Relaxed structures from a DFT study of Ta on Si's site at the perfect screw dislocation in SiC (F-43m)

They can include metastable forms and reference structures, such as a clean host or a free molecule. Learned potentials proposed many of the starting structures, and made any amorphous part.

The defect in the dipole's cell (C288Si287Ta, charge -1), relaxed in r2SCAN:
576
Lattice="16.3671 -15.1168 1.5399 15.8743 15.1168 -1.5401 0 0 12.3218" pbc="T T T"
Si 23.145 7.88 -0.736
C 10.641 7.19 -0.569
C 21.356 7.276 -0.58
Si 10.643 5.306 -0.519
Si 12.424 7.829 -0.465
Si 19.549 10.426 -0.456
C 14.234 4.706 -0.381
C 19.576 4.757 -0.429
Si 16.007 5.357 -0.374
C 16 7.242 -0.409
Si 17.777 7.891 -0.436
C 12.421 9.713 -0.439
C 17.771 9.777 -0.398
Si 14.195 10.363 -0.369
Si 14.259 2.821 -0.271
C 14.177 12.248 -0.261
Si 15.939 12.907 -0.227
C 10.921 -0.392 0.05
Si 31.347 0.303 0.011
Si 23.061 0.381 0.003
C 15.883 14.793 -0.034
Si 4.423 0.368 0.068
C 19.764 -2.82 0.315
Si 10.877 -2.28 0.299
C 4.375 2.249 0.298
Si 27.722 2.806 0.305
Si 21.535 -2.176 0.376
C 25.92 2.147 0.442
C 9.129 -2.987 0.528
Si 6.148 2.869 0.504
Si 9.093 -4.813 0.606
C 6.143 4.755 0.584
C 23.401 -5.344 0.667
Si 24.044 5.378 0.737
C 7.282 -5.357 0.848
Si 7.938 5.341 0.815
C 7.943 7.23 0.77
C 24.055 7.253 0.758
Si 25.188 -4.743 0.906
C 22.248 4.787 0.945
Si 9.737 7.831 0.926
C 25.165 -2.812 0.979
Si 20.46 7.909 0.997
C 20.46 9.799 1.04
Si 5.42 -2.135 1.147
C 8.269 -0.46 1.123
C 9.804 2.145 1.074
Si 22.193 2.926 1.057
C 11.551 4.685 1.066
Si 13.331 5.326 1.133
Si 18.68 5.383 1.12
C 13.323 7.212 1.092
C 18.678 7.27 1.089
Si 15.101 7.859 1.13
Si 11.519 10.344 1.082
C 3.65 -2.801 1.205
Si 26.958 -2.253 1.195
C 20.452 2.247 1.242
Si 11.575 2.796 1.178
C 16.906 4.735 1.177
C 15.093 9.745 1.163
Si 16.867 10.396 1.167
C 15.159 2.192 1.308
Si 16.922 2.847 1.288
C 16.84 12.281 1.279
C 26.847 -0.361 1.428
C 18.739 -0.299 1.541
Si 1.755 0.336 1.547
Si 9.947 0.266 1.463
Si 15.222 0.305 1.513
Si 28.661 0.283 1.526
Si 20.469 0.351 1.464
C 13.471 -0.352 1.558
C 5.318 -0.254 1.577
C 15.415 -12.925 1.744
Si 17.182 -12.269 1.771
C 17.08 -2.837 1.771
Si 13.519 -2.236 1.75
Si 18.843 -2.182 1.788
C 28.604 2.166 1.796
Si 3.477 2.874 1.841
C 17.157 -10.381 1.88
Si 13.589 -9.786 1.919
Si 18.933 -9.735 1.942
Si 15.35 -7.256 1.922
C 15.336 -5.371 1.886
Si 17.111 -4.722 1.884
C 11.755 -2.888 1.855
C 11.801 -10.429 1.985
C 13.571 -7.902 1.958
C 18.927 -7.848 1.969
C 20.705 -5.321 2.017
Si 11.765 -4.77 1.961
Si 8.181 -2.248 2.013
Si 9.985 -7.278 2.129
Si 20.709 -7.209 2.065
C 9.984 -5.402 2.126
Si 22.496 -4.698 2.147
C 22.502 -2.796 2.052
Si 6.997 0.446 2.107
C 7.054 2.31 2.097
Si 24.939 2.844 2.133
C 24.972 4.718 2.187
Si 23.147 7.894 2.35
C 8.858 4.699 2.428
C 26.106 -5.405 2.462
Si 6.376 -4.692 2.451
C 6.385 -2.791 2.543
Si 23.102 0.444 2.502
C 23.154 2.31 2.521
Si 8.86 2.806 2.494
Si 21.35 5.403 2.524
C 10.637 7.207 2.511
C 21.358 7.282 2.507
Si 24.3 -2.249 2.573
Si 10.645 5.317 2.561
Si 12.422 7.837 2.612
Si 17.776 7.889 2.645
C 12.414 9.722 2.637
Si 19.547 10.421 2.625
C 27.876 -2.884 2.721
C 14.23 4.702 2.699
C 19.575 4.762 2.656
Si 16.006 5.354 2.707
C 15.999 7.239 2.671
C 17.77 9.774 2.683
Si 14.191 10.368 2.71
Si 2.73 -2.179 2.807
Si 29.644 -2.237 2.83
C 12.479 2.16 2.782
Si 14.252 2.814 2.812
Si 19.572 2.877 2.773
C 14.168 12.254 2.816
C 17.816 2.223 2.852
Si 15.934 12.909 2.853
C 21.428 -0.26 3.024
C 29.596 -0.349 3.016
Si 12.533 0.278 3.048
Si 17.864 0.336 3.049
C 15.871 14.796 3.048
C 10.73 -0.375 3.135
C 2.633 -0.295 3.055
C 16.121 -0.324 3.082
Si 26.065 0.273 3.108
Si 31.351 0.305 3.071
Si 4.366 0.359 3.141
C 18.079 -12.893 3.289
Si 14.51 -12.299 3.316
C 14.419 -2.867 3.307
Si 16.18 -2.209 3.276
C 14.482 -10.411 3.434
Si 16.259 -9.761 3.43
Si 14.439 -4.75 3.418
C 19.768 -2.803 3.393
Si 10.834 -2.251 3.38
C 4.374 2.251 3.379
Si 27.7 2.801 3.402
C 19.83 -10.358 3.49
C 16.248 -7.874 3.463
Si 12.671 -7.28 3.516
Si 18.027 -7.227 3.493
C 12.666 -5.399 3.488
C 18.017 -5.339 3.451
Si 19.797 -4.695 3.513
Si 21.54 -2.144 3.452
C 24.391 -0.457 3.463
C 25.921 2.153 3.503
Si 10.893 -9.796 3.577
Si 21.609 -9.727 3.629
C 10.889 -7.919 3.622
C 21.609 -7.846 3.638
C 9.046 -2.816 3.605
Si 6.137 2.924 3.595
C 23.405 -5.363 3.748
Si 9.062 -4.737 3.685
C 6.139 4.784 3.671
Si 23.401 -7.247 3.796
Si 24.053 5.356 3.797
C 24.059 7.239 3.829
C 7.276 -5.336 3.933
Si 7.942 5.347 3.898
C 7.944 7.233 3.853
Si 25.217 -4.818 3.983
C 22.26 4.761 4.026
Si 9.737 7.83 4.023
C 25.248 -2.988 4.057
Si 22.256 2.876 4.115
C 11.545 4.676 4.146
Si 20.456 7.908 4.079
C 20.452 9.792 4.124
Si 5.422 -2.156 4.226
C 9.784 2.118 4.177
Si 13.327 5.323 4.212
Si 18.679 5.384 4.202
C 13.32 7.211 4.17
C 18.675 7.269 4.171
Si 15.1 7.86 4.209
C 15.092 9.746 4.241
Si 11.52 10.336 4.174
Si 16.868 10.397 4.246
C 3.65 -2.811 4.283
Si 27.002 -2.282 4.277
C 20.488 2.25 4.309
Si 11.564 2.781 4.266
C 16.905 4.736 4.259
C 15.159 2.193 4.388
Si 16.923 2.849 4.369
C 16.842 12.285 4.356
C 27.048 -0.393 4.514
Si 20.536 0.367 4.534
C 13.469 -0.355 4.607
C 5.259 -0.29 4.634
C 18.777 -0.288 4.616
Si 1.753 0.337 4.637
Si 15.218 0.304 4.577
Si 28.744 0.276 4.609
Si 6.979 0.418 4.622
Si 9.9 0.241 4.721
C 15.414 -12.924 4.818
Si 17.181 -12.269 4.848
Si 13.514 -2.24 4.819
C 11.75 -2.895 4.912
C 17.086 -2.832 4.854
Si 18.852 -2.172 4.869
C 28.625 2.162 4.872
Si 3.477 2.874 4.923
C 17.157 -10.382 4.959
Si 13.582 -9.788 5
Si 18.933 -9.736 5.022
C 13.569 -7.902 5.04
C 18.925 -7.851 5.049
Si 15.349 -7.255 5.004
C 15.338 -5.37 4.968
Si 11.763 -4.776 5.03
Si 17.113 -4.719 4.966
C 11.799 -10.429 5.068
Si 20.707 -7.216 5.144
C 20.7 -5.33 5.095
C 22.487 -2.822 5.109
C 24.387 -0.466 5.14
Si 9.982 -7.284 5.191
C 9.981 -5.405 5.176
Si 22.487 -4.711 5.217
C 7.043 2.241 5.155
Si 24.957 2.807 5.171
Si 8.174 -2.3 5.272
C 24.97 4.699 5.259
Si 23.149 7.878 5.427
Si 6.365 -4.705 5.541
Si 24.296 -2.301 5.477
C 8.849 4.691 5.508
C 26.105 -5.407 5.573
C 6.365 -2.818 5.647
C 8.262 -0.47 5.609
C 23.165 2.246 5.618
Si 8.84 2.798 5.573
Si 10.643 5.306 5.642
Si 21.356 5.4 5.591
C 10.64 7.19 5.592
C 21.358 7.276 5.583
C 19.58 4.76 5.734
Si 12.424 7.829 5.694
Si 17.776 7.893 5.726
C 12.421 9.712 5.719
Si 19.548 10.427 5.706
C 27.879 -2.901 5.821
Si 19.593 2.876 5.844
C 14.233 4.707 5.78
Si 16.007 5.358 5.787
C 15.999 7.243 5.752
C 17.769 9.779 5.764
Si 14.195 10.363 5.791
Si 2.735 -2.172 5.887
Si 29.643 -2.244 5.921
C 12.495 2.164 5.863
C 17.828 2.224 5.93
Si 14.258 2.821 5.891
C 14.177 12.247 5.898
Si 15.939 12.908 5.933
Si 26.036 0.232 6.002
C 29.602 -0.359 6.126
C 2.662 -0.287 6.14
C 21.381 -0.291 6.124
Si 12.615 0.278 6.125
Si 17.868 0.338 6.118
Si 23.1 0.417 6.132
C 15.884 14.794 6.126
C 10.921 -0.393 6.211
C 16.112 -0.321 6.158
Si 31.351 0.304 6.167
Si 4.423 0.368 6.229
C 18.08 -12.892 6.368
Si 14.516 -12.296 6.394
C 14.411 -2.862 6.386
Si 16.176 -2.207 6.355
C 14.485 -10.409 6.513
Si 16.259 -9.76 6.509
C 16.249 -7.874 6.543
C 18.017 -5.341 6.532
Si 14.435 -4.747 6.498
C 19.772 -2.811 6.475
Si 10.877 -2.28 6.461
Si 21.546 -2.162 6.532
C 25.922 2.109 6.538
C 4.375 2.249 6.459
Si 27.706 2.779 6.466
C 19.83 -10.356 6.571
Si 12.667 -7.278 6.597
Si 18.027 -7.228 6.572
C 12.659 -5.393 6.569
Si 19.797 -4.699 6.593
Si 10.888 -9.799 6.655
Si 21.609 -9.719 6.719
C 10.882 -7.91 6.703
C 21.61 -7.838 6.723
C 9.129 -2.987 6.69
Si 6.148 2.868 6.665
C 6.143 4.755 6.744
C 23.401 -5.346 6.828
Si 9.093 -4.814 6.768
Si 23.404 -7.238 6.879
Si 24.068 5.35 6.868
C 7.943 7.229 6.931
C 24.065 7.235 6.911
C 7.283 -5.358 7.011
Si 7.938 5.34 6.976
Si 25.189 -4.747 7.067
C 25.17 -2.823 7.141
C 22.264 4.786 7.101
Si 9.737 7.829 7.087
C 9.803 2.145 7.235
Si 22.268 2.928 7.185
C 11.551 4.685 7.227
C 18.678 7.271 7.25
Si 20.461 7.909 7.156
C 20.459 9.799 7.201
Si 11.522 10.336 7.244
Si 5.419 -2.135 7.309
C 8.268 -0.46 7.284
Si 11.573 2.796 7.339
C 16.907 4.737 7.337
Si 13.33 5.327 7.294
Si 18.681 5.384 7.279
C 13.322 7.213 7.253
Si 15.099 7.86 7.291
C 15.091 9.745 7.324
Si 16.865 10.396 7.329
C 3.649 -2.8 7.366
Si 26.968 -2.271 7.35
C 20.503 2.251 7.392
Si 16.925 2.849 7.446
C 16.838 12.282 7.441
C 15.161 2.193 7.468
C 26.876 -0.403 7.574
Si 9.946 0.266 7.624
Si 20.488 0.357 7.62
C 13.472 -0.352 7.719
C 5.317 -0.254 7.739
C 18.753 -0.293 7.701
Si 1.755 0.337 7.707
Si 15.223 0.306 7.673
Si 28.677 0.271 7.68
C 15.424 -12.924 7.895
Si 17.186 -12.268 7.927
C 17.084 -2.835 7.931
Si 13.519 -2.237 7.911
Si 18.849 -2.178 7.948
C 28.641 2.156 7.936
C 17.158 -10.38 8.039
C 15.337 -5.371 8.046
Si 17.112 -4.721 8.045
C 11.755 -2.889 8.016
Si 3.477 2.875 8.001
C 11.797 -10.444 8.143
Si 13.581 -9.794 8.078
Si 18.933 -9.734 8.102
C 13.568 -7.906 8.118
C 18.927 -7.847 8.129
Si 15.348 -7.258 8.082
Si 11.766 -4.772 8.122
Si 20.71 -7.208 8.225
C 20.707 -5.319 8.177
C 22.506 -2.795 8.212
Si 8.181 -2.248 8.174
Si 25.019 2.789 8.207
Si 9.986 -7.284 8.288
C 9.985 -5.406 8.288
Si 22.497 -4.697 8.307
Si 6.997 0.446 8.269
C 7.053 2.31 8.258
C 24.991 4.686 8.335
Si 23.15 7.887 8.5
C 26.106 -5.408 8.624
Si 6.376 -4.692 8.611
Si 23.121 0.434 8.641
C 8.858 4.698 8.59
C 6.384 -2.791 8.704
Si 24.305 -2.257 8.728
C 23.206 2.302 8.701
Si 8.859 2.805 8.656
Si 10.645 5.317 8.723
Si 21.356 5.399 8.674
C 10.637 7.206 8.674
C 21.361 7.278 8.664
C 19.58 4.76 8.813
C 15.998 7.24 8.832
Si 12.422 7.835 8.776
Si 17.775 7.889 8.806
C 12.414 9.719 8.802
C 17.769 9.774 8.844
Si 19.547 10.421 8.785
C 27.881 -2.899 8.883
C 12.478 2.16 8.942
Si 19.582 2.877 8.916
C 14.229 4.702 8.86
Si 16.005 5.354 8.867
Si 14.191 10.366 8.873
Si 2.729 -2.178 8.969
Si 29.646 -2.243 8.992
C 17.823 2.224 9.005
Si 14.251 2.814 8.971
C 14.167 12.252 8.981
Si 15.933 12.909 9.017
C 29.601 -0.356 9.179
C 2.631 -0.294 9.217
C 16.124 -0.322 9.241
C 21.442 -0.258 9.185
Si 26.11 0.211 9.217
Si 12.532 0.278 9.208
Si 17.868 0.337 9.206
Si 31.354 0.304 9.232
C 15.869 14.795 9.213
C 10.73 -0.375 9.296
Si 4.365 0.359 9.303
C 18.08 -12.892 9.449
Si 16.182 -2.208 9.436
Si 14.527 -12.302 9.465
C 14.42 -2.866 9.467
Si 10.834 -2.251 9.54
C 26.045 2.063 9.531
C 4.372 2.251 9.54
Si 27.757 2.784 9.528
C 14.484 -10.413 9.592
Si 16.26 -9.761 9.589
C 16.249 -7.874 9.624
C 12.667 -5.4 9.648
C 18.018 -5.338 9.612
Si 14.44 -4.75 9.579
C 19.772 -2.801 9.554
Si 21.544 -2.143 9.612
C 24.408 -0.461 9.608
C 19.83 -10.358 9.65
Si 10.902 -9.804 9.731
Si 12.672 -7.282 9.677
Si 18.027 -7.226 9.653
Si 19.798 -4.693 9.673
Si 21.609 -9.727 9.789
C 10.892 -7.924 9.783
C 21.609 -7.845 9.799
Si 9.063 -4.739 9.844
C 9.046 -2.817 9.765
Si 6.136 2.924 9.756
C 6.139 4.784 9.832
C 23.405 -5.363 9.909
Si 24.059 5.357 9.936
Si 23.401 -7.248 9.957
C 7.943 7.233 10.015
C 24.061 7.239 9.984
C 7.278 -5.342 10.09
Si 25.217 -4.821 10.145
Si 7.941 5.347 10.059
C 25.248 -2.99 10.221
C 22.262 4.758 10.187
Si 9.737 7.83 10.185
Si 20.456 7.907 10.237
C 9.784 2.118 10.338
Si 22.219 2.876 10.261
C 11.545 4.675 10.307
C 13.321 7.21 10.332
C 18.676 7.267 10.33
C 20.453 9.791 10.283
Si 11.52 10.335 10.34
C 3.649 -2.811 10.444
Si 27.008 -2.302 10.439
Si 5.421 -2.157 10.387
Si 11.564 2.781 10.426
C 16.905 4.735 10.417
Si 13.327 5.322 10.374
Si 18.678 5.382 10.359
Si 15.1 7.859 10.371
C 15.092 9.745 10.403
Si 16.868 10.397 10.408
C 15.159 2.192 10.545
C 20.469 2.242 10.463
Si 16.922 2.848 10.524
C 16.842 12.284 10.518
C 27.056 -0.419 10.67
Si 15.218 0.304 10.735
Si 20.533 0.357 10.692
C 13.469 -0.355 10.767
C 5.259 -0.29 10.795
C 18.775 -0.29 10.775
Si 1.752 0.337 10.8
Si 28.749 0.267 10.772
Si 6.979 0.418 10.783
Si 9.9 0.241 10.882
C 15.418 -12.925 10.979
Si 17.183 -12.269 11.009
C 17.086 -2.833 11.014
Si 13.514 -2.24 10.979
Si 18.851 -2.175 11.03
C 28.631 2.158 11.036
C 17.158 -10.382 11.12
C 15.339 -5.37 11.129
Si 17.113 -4.72 11.127
C 11.751 -2.894 11.073
Si 3.476 2.874 11.086
C 11.806 -10.438 11.226
Si 13.588 -9.788 11.159
Si 18.933 -9.736 11.182
C 13.572 -7.902 11.201
C 18.926 -7.851 11.209
Si 15.351 -7.255 11.164
Si 11.764 -4.775 11.19
Ta 24.89 2.745 11.207
Si 9.987 -7.283 11.348
Si 20.708 -7.216 11.305
C 9.981 -5.405 11.336
C 20.701 -5.329 11.256
C 22.487 -2.82 11.271
C 24.373 -0.448 11.288
C 7.043 2.241 11.316
Si 22.488 -4.711 11.378
Si 8.174 -2.3 11.432
C 24.98 4.777 11.452
Si 24.294 -2.3 11.636
C 26.105 -5.407 11.736
Si 6.366 -4.707 11.699
Si 8.84 2.798 11.734
C 8.849 4.691 11.669
C 6.366 -2.82 11.806
C 8.262 -0.47 11.769
C 23.01 2.204 11.847
Si 21.349 5.401 11.754
C 27.876 -2.901 11.991
Si 2.735 -2.172 12.048
C 12.496 2.163 12.024
Si 19.574 2.874 12.006
Si 29.641 -2.245 12.087
Si 26.037 0.198 12.134
C 17.816 2.222 12.086
C 29.595 -0.358 12.296
C 2.662 -0.288 12.302
C 16.108 -0.322 12.317
C 21.355 -0.315 12.292
Si 12.616 0.278 12.286
Si 17.862 0.335 12.277
C 18.077 -12.892 12.532
C 14.41 -2.861 12.547
Si 16.174 -2.208 12.515
Si 14.522 -12.298 12.558
C 14.487 -10.41 12.675
C 19.83 -10.356 12.732
Si 16.261 -9.761 12.67
C 16.249 -7.875 12.704
Si 18.026 -7.229 12.733
C 12.661 -5.389 12.729
C 18.015 -5.345 12.693
Si 14.437 -4.745 12.659
Si 10.914 -9.778 12.814
Si 12.674 -7.27 12.758
Si 19.793 -4.705 12.755
Si 21.608 -9.719 12.88
C 10.89 -7.896 12.863
C 21.61 -7.837 12.884
Si 23.404 -7.238 13.04
